Calculated properties

Pt3Cd (Pm-3m), (221) surface by r²SCAN → work function φ 4.9 eV
Hf2Hg2N (P-3m1, #164), (01-13) surface plane by r²SCAN → work function φ 3.8 eV